Simulation summary

## fluorinated monoclinic HfO$_{2}$(-111) with 18.3 × 10¹⁴ F atoms/cm², one impact of a neutral 25 eV Ar atom, incident at 55° from the normal, on a line that passes 1.61 Å from F 1.2 Å above the top and 1.79 Å from F 0.3 Å above the top, slab at 0 K
r2SCAN molecular dynamics results
remark: one trajectory, not a mean
final E$_{k}$(remaining atoms) at t = 196 fs: 8.27 eV
ΔE$_{pot}$(t$_{end}$ = 196 fs): 7.58 eV
energy lost to the surrounding solid (modeled as damping) by the end of the simulation at 196 fs: 3.49 eV

## cubic Ir [No. 225], (111) cleavage through a layer of substitutional Pb on Ir sites, 3.91 Pb per nm² or 1 per 4 primitive cells of the plane, neutral cell, cut between atomic planes 2.22 Å apart
r²SCAN results
remark: this method missed its lab check
change in relaxed work of separation per Pb atom (bulk-to-surface segregation energy, negative if embrittling): -3.30 eV
relative change in relaxed cleavage energy compared with the pristine crystal: -41.0 %

## bare In0.5Ga0.5As(110), C atom (bonded to O and 2 C; one of 2 alike) of intact adsorbed acetylacetone (enol), coverage 0.69 per nm²
HSE06 ΔSCF on r2SCAN+rVV10 geometries results
remark: not checked against measurements; the alloy is an ordered stand-in; less sure, as electrons probably drifted into a level that the hole pulls down
ΔE$_{B}$ C 1s vs. gas-phase Hacac C bonded to O and 2 C (C–O 1.25 Å, C–C 1.43–1.50 Å): -0.94 eV

## amorphous ternary oxide containing indium and zinc in a mole ratio of 1 to 2, Zn atom (bonded to 4 O; 3.61 Å from the defect) at an O vacancy holding two H (charge +2; as one H on metal and a hydroxyl; the missing O was bonded to 1 In and 3 Zn; nearest metals Zn at 1.9 Å, Zn at 2.0 Å, In at 2.2 Å, Zn at 2.2 Å and Zn at 2.8 Å)
HSE06 on r2SCAN geometries results
remark: such values missed their lab check; a learned potential made the glass
⁶⁷Zn quadrupolar coupling constant C_Q: 36.3 MHz

## amorphous In-Zn oxide (In:Zn = 2:1), Zn atom (bonded to 4 O; 3.09 Å from the defect) at an O vacancy (charge 0; the missing O was bonded to 3 In; nearest metals In at 1.9 Å, In at 2.0 Å, In at 2.5 Å, Zn at 3.0 Å and Zn at 3.1 Å)
r²SCAN results
remark: not checked against measurements; a learned potential made the glass; with the core hole its sign may differ
ΔE$_{B}$(Zn 1s, initial state) with respect to the pristine-film Zn average: 0.19 eV
initial-state Zn 1s core-level shift (CLS) from the same atom's binding energy in the pristine structure: 0.09 eV

## hexagonal SiC [No. 186], 6H polytype, in shear on (10-10) along [-12-10], other stresses relaxed
PBEsol results
shear component of the Cauchy stress at an imposed shear strain of 1.4%: 2.65 GPa
shear component of the Cauchy stress at an imposed shear strain of 3.5%: 6.59 GPa
shear component of the Cauchy stress at an imposed shear strain of 7%: 12.9 GPa
shear component of the Cauchy stress at an imposed shear strain of 10.5%: 18.7 GPa
shear component of the Cauchy stress at an imposed shear strain of 14%: 23.8 GPa
shear component of the Cauchy stress at an imposed shear strain of 17.5%: 27.7 GPa

## COOH adsorbed on Ru(0001) precovered with 1.9 (MeCp) per nm², 1.59 nm² cell
RPBE//rev-vdW-DF2 results
remark: the same calculation in rev-vdW-DF2 missed its lab check on clean surfaces
formation energy taking H$_{2}$O(g), CH$_{4}$(g) and H$_{2}$(g) as reference states: 1.93 eV

## single S adatom on the W(100) surface
PBEsol results
remark: not checked against measurements
E$_{ad}$, free-atom reference (negative for exothermic adsorption): -7.054 eV

## Pd on Ti's site in amorphous Ti42Si8N50, mean over sites
RPBE on r2SCAN geometries results
remark: not checked against measurements; a learned potential made the glass; some hops differ from the host atom's; only 2 sites gave a value; sites were chosen for an easy hop of the host's atom
vacancy binding energy, E$_{b}$, with a neighbouring Ti vacancy (positive if attractive): -0.14 eV

## initially bare GaAs(110), after adsorbing 3.0 Cl per nm², removal of one surface atom as GaCl3(g), 1.35 nm² cell
rev-vdW-DF2//r2SCAN+rVV10 results
remark: not checked against measurements; a rebuilt layer, which a real surface needn't reach; an upper bound
minimum removal energy over the sites sampled, any ligands coming from the surface: 3.93 eV

## amorphous Al$_{2}$O$_{3}$ bearing 7.2 OH groups per square nanometer, N atom (bonded to C and W) of intact adsorbed W(NtBu)2(NMe2)2, coverage 0.45 per nm²
r2SCAN ΔSCF on r2SCAN+rVV10 geometries results
remark: its lab check passed, but had no case like this; one small patch, and a learned potential made the glass; the surface is metastable, as it has a lower form; at best metastable, as a reacted form is lower
N 1s BE (vs. E$_{vac}$ of the adsorbate-free surface, one-point calibration to experiment): 402.75 eV

## amorphous phase of GeSe$_{2}$, one H2 molecule, at one cell's lowest site, centred 3.56 Å from the nearest atom of the undisturbed glass, closest contact H to Se 3.33 Å
rev-vdW-DF2 on r2SCAN+rVV10 geometries results
remark: not checked against measurements; a learned potential made the glass
E(host + dissolved gas) − E(host) − E(free gas): -0.15 eV

## bare (010) surface of β-Ga$_{2}$O$_{3}$, reaction Ga(SCH3)2* + CH3SH(g) → Ga(SCH3)3* + H* (on O) at a top Ga atom (originally bonded to 3 O), 1.37 nm² cell
RPBE//r2SCAN+rVV10 results
remark: not checked against measurements; a state may be metastable; the surface is metastable, as it has a lower form
ligand-uptake reaction energy: -0.75 eV

## gaseous SeOF4, name: tetrafluorooxoselenium
binary-encounter-Bethe (BEB) theory on G0W0 levels//ωB97X-D3(BJ) results
remark: not checked against measurements
total electron-impact ionization cross section Q$_{ion}$(15 eV): 0.0930 Å²
total electron-impact ionization cross section Q$_{ion}$(20 eV): 1.05 Å²
total electron-impact ionization cross section Q$_{ion}$(30 eV): 3.70 Å²
total electron-impact ionization cross section Q$_{ion}$(50 eV): 6.76 Å²
total electron-impact ionization cross section Q$_{ion}$(70 eV): 8.10 Å²
total electron-impact ionization cross section Q$_{ion}$(100 eV): 8.74 Å²

## clean GaN (11-20) facet, reaction Mg(C5H5)2(g) → MgC5H5* + C5H5* (dissociative adsorption; MgC5H5 goes to the Ga atom and C5H5 to the N atom) at two top atoms that face each other across a trough (bare Ga and bare N), 1.14 nm² cell
HSE06-D3(BJ)//r2SCAN+rVV10 results
remark: r2SCAN+rVV10 missed its lab check on barriers; a higher saddle may lie on the way; a lower path may exist; crowded by its periodic images; one fragment hasn't reached its own site; the saddle covers only a later part of the step; the saddle covers only part of the step
E$_{a}$,rev: 1.79 eV

## PbZrO3 [Pbam], Cr on Pb's site, on the 4g site with 4 O neighbours at a mean 2.50 Å
r2SCAN with HSE06 band edges results
remark: a further charge may be stable; this method missed its lab check
lowest stable charge state: -2 e

## amorphous ternary oxide containing indium and zinc in a mole ratio of 1 to 1, Zn atom (bonded to 4 O; 3.54 Å from the defect) (the higher in coupling of 2 such) at an O vacancy (charge +2; the missing O was bonded to 1 In and 2 Zn; nearest metals Zn at 2.0 Å, In at 2.1 Å, Zn at 2.4 Å, Zn at 3.4 Å and Zn at 3.4 Å)
r²SCAN results
remark: such values missed their lab check; a learned potential made the glass; includes a lasting rearrangement of the glass
⁶⁷Zn quadrupolar coupling constant C_Q: 21.6 MHz
EFG asymmetry parameter η: 0.73

## aqueous conversion of [Sc(H3SiO4)(OH)(H2O)4]⁺ (octahedral, singlet, ligand bound by 1 O, protonated at O ×3) to [Sc(H3SiO4)(OH)(H2O)5]⁺ (pentagonal bipyramidal, singlet, ligand bound by 1 O, protonated at O ×3), balanced by liquid water; ligand, in any protonation state: silicate
LC-ωPBE-D3(BJ)/SMD//B3LYP-D4 with no outer waters results
remark: not checked against measurements; a structure keeps a stray imaginary mode
standard-state Gibbs free energy change (25 °C): 23.7 kJ/mol

## surface reaction Mo(acac)2(ads) → Mo(acac)(ads) + acac(ads) on Mo(111), acac: acetylacetonate
optB88-vdW//rev-vdW-DF2 results
remark: this method puts whole depositions too far uphill
ΔE$_{r}$ (each adsorbed species calculated separately): -0.17 eV

## gaseous W(O)Me2, name: dimethyloxotungsten
binary-encounter-Bethe (BEB) theory on Hartree-Fock orbitals with an ωB97M-V threshold results
remark: not checked against measurements; a ground state's spin is unsure
k$_{ion}$ (Maxwellian electrons, k$_{BT}$ = 2 eV): 3e-16 m³/s
k$_{ion}$ (Maxwellian electrons, k$_{BT}$ = 3 eV): 2.3e-15 m³/s
k$_{ion}$ (Maxwellian electrons, k$_{BT}$ = 5 eV): 1.5e-14 m³/s

## amorphous InGaZnO4 of low density (5.53 g/cm³), O atom (bonded to 1 In, 1 Ga and 1 Zn; 3.44 Å from the defect) at an O vacancy (charge +2; the missing O was bonded to 1 In, 1 Ga and 2 Zn; nearest metals Zn at 1.5 Å, Ga at 2.3 Å, In at 2.4 Å, Ga at 3.2 Å and Zn at 3.3 Å)
r²SCAN results
remark: such values missed their lab check; a learned potential made the glass
nuclear quadrupole coupling constant C_Q of ¹⁷O: 5.78 MHz
EFG asymmetry parameter η: 0.32

## hydroxylated (111)-oriented MgO slab with 13.1 bridged OH groups per nm², W atom (in F5W; bonded to 5 F, and to O of the surface) of reacted WF6 (split into F5OW (with O from the slab, with no bond to the surface) and F (on Mg)), coverage 1.09 per nm²
r2SCAN on r2SCAN+rVV10 geometries results
remark: other products may be lower
ground-state partial charge on W from Bader analysis: 3.27 e

## cubic PtAl$_{2}$ [No. 225], B bound to the Al vacancy, B next to 3 Pt and 3 Al, including the vacancy's formation, B taken from B2H6 with release of H2, removed Al referred to the pure element
r2SCAN+rVV10 on rescaled r2SCAN geometries results
remark: not checked against measurements
dissolution energy neglecting zero-point vibrations: 2.84 eV
solution energy including r2SCAN zero-point energy: 2.46 eV

## bare rutile GeO2(110), ordered monolayer of the amine C8H19N (R-NH2 → RNH2*, R = octyl), 2.8 molecules per nm², 1 per cell
optB88-vdW on rev-vdW-DF2 geometries results
remark: this kind of calculation missed its lab check; sensitive to the slab's thickness; such changes were mostly too negative
WF shift vs. uncoated substrate (flat-band vacuum-level step): -2.78 eV